Task: estimate the PBE0-D3(BJ)//ωB97X-D3(BJ) result for the gas-phase ion-pair formation e⁻ + IrCp(CO)(thf) → IrCp(thf)⁻ (as loosely held pieces) + CO⁺ + e⁻ (thf: tetrahydrofuran) (remark: not checked against measurements; a ground state's spin is unsure).
Answer: thermochemical threshold energy at 0 K 16.73 eV

Task: estimate the RPBE//rev-vdW-DF2 result for SiI3OCH(CH3)2* → CH3CH(CH3)O* + SiI3* on Si/Ti-terminated Ti5Si3(0001) (remark: the program warned about an electronic state; it probably has a faster way to split; further bonds break past the saddle).
Answer: energy of the transition state relative to the gas-phase reactant -0.78 eV

Q: What does HSE06+D3(BJ) give for a V_S–F pair near the amorphous HfO2/1L WS2 heterointerface (1.5 Å into the monolayer WS2 from interface 1) (remark: one site in one model; not checked against measurements)?
A: The passivation reaction energy (negative if exothermic) exchanging atoms with F2 molecules (Fermi level at mid-gap of monolayer WS2) is -3.38 eV and the passivation reaction energy (negative if exothermic) from HF, releasing 1/2 H2 (Fermi level at mid-gap of monolayer WS2) is -0.48 eV.

Q: What does ωB97M-V/SMD//B3LYP-D4 give for the intermediate in the aqueous oxidation of the Si-Ge bond of Si(GeH3)3-GeH3 (a cluster model of SiGe) by H2O2 with F⁻ (3 further explicit waters, etchant at 1 mol/L, its parts already together, multistep oxidation; at this point: adduct)?
A: The Si-Ge Wiberg bond order (bond to the leaving group) is 0.70, the intrinsic atomic orbital charge on the central Si is 0.33 e, the intrinsic atomic orbital charge on the leaving Ge is -0.02 e and the Si-O Wiberg bond order (new bond) is 0.35.

Task: estimate the HSE06-D3(BJ)//r2SCAN+rVV10 result for the reaction O-H* + TiCl4 → O-TiCl3* + HCl (first ligand exchange) on hydroxylated α-Al2O3(1-102) slab carrying 4.1 terminal OH and 4.1 bridging OH groups per square nanometre (1.22 nm² cell) (remark: not checked against measurements; other bonds change too).
Answer: reaction energy (from the separated reactants to the separated products) -2.04 eV

Q: What does r2SCAN give for interstitial O near the interface of SiO2 on the polar faces of 4H-SiC (3.9 Å into the amorphous SiO2 from interface 2, the C face, (000-1), of 4H-SiC against SiO2, bonded to 2 Si at charge 0, bonded to 2 Si at charge -2) (remark: one site in one model; includes a wider rearrangement of the stack; its rebonding leaves an atom further out short of a bond; the defect moves or rebonds away from this site; not converged with the cell's size; its depth differs with its charge; the same calculation in HSE06 missed its lab check)?
A: The transition level above valence band of 4H-SiC (-1/-2) is 0.01 eV.

Q: What does HSE06 ΔSCF on r2SCAN geometries give for the S(O)-Ti(Hf) associate in monoclinic HfO2 (charge 0, on the O site with 4 Hf at 2.14 to 2.25 Å, atom: Hf with 6 O at 2.02 to 2.26 Å and 1 S at 2.48 Å, 2.5 Å from the defect) (remark: such values missed their lab check, which had only other elements; the frozen core may make Hf's shifts 10 to 20% too large)?
A: The core-level Hf 4f binding-energy shift (relative to the perfect crystal) is -0.39 eV.

Q: What does HSE06 give for the B(Si)-Mg(Si) associate in 4H-SiC (P63mc, #186) (4H polytype, charge -2, spin 1/2, on the quasi-cubic site of Si and the quasi-cubic site of Si, about C1 symmetry, nucleus: B with 4 C at 1.67 to 1.78 Å, part of the defect, 1.67 Å from the atom with the most spin) (remark: in a test radical the isotropic part was over 25% off the all-electron value)?
A: The principal ¹¹B hyperfine value (smallest in size) is -18.3 MHz, the principal ¹¹B hyperfine value (middle in size) is -21.2 MHz, the principal ¹¹B hyperfine value (largest in size) is -23.4 MHz and the core-polarization part of the isotropic ¹¹B hyperfine coupling is 1.17 MHz.

Q: What does r2SCAN+rVV10 give for a Li(In) center in AlIn3As4 (P-43m, #215) (an ordered alloy)?
A: The distance from the Li atom to its nearest neighbour, As (charge 0) is 2.46 Å, the displacement of the Li atom from the lattice site (charge 0) is 0.09 Å, the distance from the Li atom to its nearest neighbour, As (charge -1) is 2.47 Å, the displacement of the Li atom from the lattice site (charge -1) is 0.02 Å, the distance from the Li atom to its nearest neighbour, As (charge -2) is 2.47 Å and the displacement of the Li atom from the lattice site (charge -2) is 0.01 Å.

Task: estimate the rev-vdW-DF2 result for a single yttrium adatom on the clean (001) face of tetragonal W2N isostructural with β-Mo2N (remark: the surface is metastable, as it has a lower form).
Answer: distance to the nearest N atom (at its lowest site) 2.20 Å, height above the clean surface's outermost atom (at its lowest site) 1.90 Å, Bader charge (at its lowest site) 1.16 e and magnitude of its Hirshfeld spin moment (at its lowest site) 0.00 μB

Task: estimate the r2SCAN+rVV10 result for the removal of one surface atom as CO(g) on diamond(111), with one H on each top C atom, after adsorbing 9.1 O per nm² (0.88 nm² cell) (remark: not checked against measurements; an upper bound).
Answer: removal energy (at the easiest site found, with any ligands taken from the surface) 5.28 eV

Q: What does RPBE on rescaled r2SCAN geometries give for an unsupported (10-10) film with a thickness of 1.9 nm, made of Al3Pd2 (P-3m1, #164) (16 atomic layers, both faces Al-terminated, 300 K, current along [0001]) (remark: not checked against measurements)?
A: The ballistic conductance per width (Fermi level shifted by -0.2 eV) is 9.18 G₀/nm, the ballistic conductance per width (Fermi level shifted by -0.1 eV) is 8.65 G₀/nm, the ballistic conductance per width (Fermi level shifted by +0.1 eV) is 8.59 G₀/nm and the ballistic conductance per width (Fermi level shifted by +0.2 eV) is 9.08 G₀/nm.

Q: What does r2SCAN on r2SCAN+rVV10 geometries give for the reaction Si-O + HCl → Si-Cl + H-O of one molecule with one Si-O bond in normal-density SiO2 continuous random network generated by bond switching (at one 1.62 Å bond picked as typical, with the attacked Si bonded to 4 O, and the leaving O to 2 Si at an angle of 127° to the bond) (remark: not checked against measurements; the glass is a bond-switching model)?
A: The energy of the molecule beside the bond before it reacts (relative to the free gas and the empty glass) is -0.07 eV.

Q: What does HSE06 give for F_Se in freestanding 1L WSe2 (2H phase, biaxial strain ε = +4%) (remark: such sites, shapes and spins missed their lab check)?
A: The net spin moment (charge +1) is 0.0 μB, the distance from the F atom to its nearest neighbour, W (charge +1) is 2.27 Å, the Bader charge of the F atom (charge +1) is -0.76 e, the net spin moment (charge 0) is 1 μB, the distance from the F atom to its nearest neighbour, W (charge 0) is 2.16 Å and the Bader charge of the F atom (charge 0) is -0.76 e.

Task: estimate the r2SCAN on HSE06 geometries result for an Os(In) center in bixbyite In2O3 (Ia-3, #206) (charge +3, spin 1, on the In site with 6 O at a mean 2.19 Å, about C2 symmetry, nucleus: O with 1 Os at 2.08 Å and 3 In at 2.16 to 2.30 Å, 2.08 Å from the atom with the most spin, mean of 2 alike) (remark: in a test radical the isotropic part was over 25% off the all-electron value).
Answer: isotropic ¹⁷O hyperfine coupling a -0.26 MHz and axial ¹⁷O hyperfine coupling b (A∥ = a + 2b) -2.42 MHz

Q: What does DD-r2SCAN give for an O(i) center in cubic Y2O3 (net spin 0 μB at charge +2 and 1 μB at charge +1) (remark: from an extrapolated curve; such values missed their lab check)?
A: The relaxation energy (charge +2, from the geometry of charge +1) is 2.29 eV.

Q: What does LDA give for a bilayer of α-In2Se3-type Ga2Te3 (fourfold side down) in AbBcA AcCbA stacking (sites lettered from the bottom, anions in capitals) (remark: not checked against measurements; rough, as the gap is nearly or fully closed; a layer's own planes slip at some shifts, so it may keep its form only by symmetry)?
A: The energy relative to AbBcA BaAcB stacking is 111.82 meV per unit cell, the interlayer spacing between the facing atomic planes is 4.056 Å and the electrostatic potential step (vacuum above minus below) is -857.9 mV.

Task: estimate the r2SCAN+rVV10 result for one Ar atom in CaMgSi2O6 glass (at one cell's lowest site, centred 2.42 Å from the nearest atom of the undisturbed glass, closest contact Ar to O 2.70 Å, at rest) (remark: a learned potential made the glass).
Answer: Bader charge of Ar -0.01 e, largest displacement of an atom of the glass 0.49 Å and strain energy of the glass 0.33 eV

Task: estimate the HSE06 result for missing O atom with 2 H atoms added, near the boundary of amorphous ZrO2 on amorphous SiO2 (0.3 Å into the amorphous ZrO2 from interface 1) (remark: one site in one model; the passivant doesn't stay bonded at the defect; a nearby site is lower; a lower state of another sort isn't counted; an unsure charge correction; this method missed its lab check).
Answer: transition level above valence band of amorphous ZrO2 (+4/+2) 2.69 eV

Task: estimate the r2SCAN+rVV10 result for the etch step *Ga + *OH + HF(g) → *Ga-F + H2O(g) (HF turning OH into H2O; once the site has reacted with 1 HF) on pristine β-Ga2O3(010) (1.37 nm² cell) (remark: the surface is metastable, as it has a lower form).
Answer: length of the new Ga-F bond in the product 1.92 Å

Q: What does B2GP-PLYP-D3(BJ)//ωB97X-D3(BJ) give for the gas-phase dissociative ionization e⁻ + Hdmamp → CH3C(CH2)(CH3)OH + NMe2⁺ (rearranged) + 2 e⁻ (parent molecule: 1-dimethylamino-2-methyl-2-propanol) (remark: this method's mean absolute error is over its lab check's limit)?
A: The thermochemical threshold energy at 0 K is 9.02 eV.

Task: estimate the rev-vdW-DF2//r2SCAN+rVV10 result for the reaction Cu(OH)* + Cl* + H2O(g) → Cu(OH)2* + HCl(g) at a top Cu atom (originally bonded to 4 Cl) on CuCl2(001) surface (1.67 nm² cell) (remark: not checked against measurements; a lower magnetic state may exist; its electronic state is in doubt).
Answer: reaction energy of the ligand's uptake 0.51 eV

Q: What does transition-state theory on r2SCAN+rVV10 with PBEsol's prefactor give for a single zinc adatom at the B-type step edge, with its triangular microfacet, on hafnium (0001) (remark: this method missed its lab check on barriers; the slab's magnetism may be an artefact)?
A: The rate per path of hopping on the terrace (25 °C) is 5.3e+08 s⁻¹, the rate per path of hopping on the terrace (100 °C) is 2.9e+09 s⁻¹, the rate per path of hopping on the terrace (250 °C) is 2e+10 s⁻¹ and the rate per path of hopping on the terrace (400 °C) is 5.7e+10 s⁻¹.

Task: estimate the r2SCAN+rVV10 result for an isolated TiO2(100) slab of 8 cation layers cleaved from bulk anatase (I41/amd) (2×1 cell, with 3 × (O added as a peroxide) on each face per 72 Å² cell) (remark: not checked against measurements).
Answer: mean bond length of O bound to 2 cations (at the surface) 1.83 Å, mean Bader charge of O bound to 2 cations (at the surface) -1.02 e, mean bond length of O bound to 3 cations (at the surface) 1.98 Å, mean Bader charge of O bound to 3 cations (at the surface) -1.21 e, mean bond length of peroxide O bound to 1 cation (at the surface) 1.84 Å and mean Bader charge of peroxide O bound to 1 cation (at the surface) -0.48 e

Q: What does BEEF-vdW on rev-vdW-DF2 geometries give for an ordered monolayer of the thiol C6H5F9S (R-SH → RS* + ½ H2, R = 1H,1H,2H,2H-perfluorohexyl) on bare Rh(111) surface (3.22 molecules per nm², 2 per cell) (remark: not checked against measurements)?
A: The reaction energy per molecule (from the uncoated surface and the gas, negative if favourable) is -2.03 eV and the work function of the uncoated surface is 5.36 eV.

Task: estimate the optB88-vdW//rev-vdW-DF2 result for SiH3CH3 adsorbate on tetragonal WSi2(112) (Si termination) precovered with CO at 9.6 nm⁻² (1.24 nm² cell) (remark: the same calculation in rev-vdW-DF2 missed its lab check on clean surfaces; the surface itself rearranges; the layer rearranges into a lower form than its reference; the layer has a lower arrangement that the search missed; the search may have missed a lower arrangement of the layer; may include a further rebuilding of the surface; the layer is metastable).
Answer: adsorption energy (negative if bound) -0.48 eV and change in adsorption energy from the clean surface (positive if weaker) -0.11 eV

Task: estimate the r2SCAN ΔSCF result for the Mg(In)-Si(In) associate in ZB InP (charge 0, atom: P with 1 Si at 2.27 Å, 1 Mg at 2.58 Å and 2 In at 2.60 Å, 2.3 Å from the defect) (remark: such values missed their lab check, which had only other elements; one k-point can split like atoms by about 0.3 eV).
Answer: core-level P 2p binding-energy shift (relative to the perfect crystal) 0.16 eV, initial-state part of the P 2p shift (relative to the perfect crystal) 0.02 eV and final-state (screening) part of the P 2p shift (relative to the perfect crystal) 0.14 eV

Task: estimate the rev-vdW-DF2 result for the reaction AlH3(N(CH3)3)* → AlH2(N(CH3)3)* + H* on Ru(0001) precovered with 1.3 hfac per nm² (1.59 nm² cell, hfac: hexafluoroacetylacetonate) (remark: this method missed its lab check on clean surfaces' barriers).
Answer: energy of the transition state relative to the gas-phase reactant -4.53 eV

Q: What does r2SCAN ΔSCF on r2SCAN+rVV10 geometries give for an Al atom (in C2H6Al; bonded to 2 C, and to 3 Pd of the surface) of the adsorbed product of the step AlMe3 → AlMe2* + Me* on clean Pd(111) surface (coverage 0.95 per nm²) (remark: not checked against measurements; the product may have lower forms)?
A: The core-level Al 2p3/2 binding-energy shift (relative to Al bonded to 3 C in gaseous AlMe3, after adding the adsorbate-free surface's work function) is -1.49 eV, the initial-state part of the Al 2p3/2 shift (relative to Al bonded to 3 C in gaseous AlMe3, after adding the adsorbate-free surface's work function) is 1.74 eV and the final-state (screening) part of the Al 2p3/2 shift (relative to Al bonded to 3 C in gaseous AlMe3, after adding the adsorbate-free surface's work function) is -3.23 eV.

Q: What does G0W0@ωB97X-D3(BJ)//ωB97X-D3(BJ) give for gaseous ZnMe2(thf) (name: dimethyl(tetrahydrofuran)zinc) (remark: not checked against measurements)?
A: The binding energy of occupied level 14 (counted from the highest, with levels of like energy grouped) is 15.7 eV, the binding energy of occupied level 15 (counted from the highest, with levels of like energy grouped) is 15.8 eV, the binding energy of occupied level 16 (counted from the highest, with levels of like energy grouped) is 16.1 eV, the binding energy of occupied level 17 (counted from the highest, with levels of like energy grouped) is 17.1 eV, the binding energy of occupied level 18 (counted from the highest, with levels of like energy grouped) is 17.6 eV and the binding energy of occupied level 19 (counted from the highest, with levels of like energy grouped) is 20.0 eV.

Q: What does HSE06 give for Cs adsorbed on free-standing single-layer 2H-MoS2 (remark: a further charge may be stable)?
A: The most stable charge with Fermi level in mid gap is 1 e, the highest stable charge is 1 e and the lowest stable charge is 0.00 e.

Task: estimate the r2SCAN result for Co (P63/mmc, #194) (in shear on (0001) along [2-1-10], other stresses relaxed) (remark: the same calculation in PBEsol missed its lab check; this functional wrongly puts hcp cobalt above fcc, which may make its peak early; in PBEsol an instability sets in before the peak).
Answer: ideal shear strength (first peak of the true stress) 6.20 GPa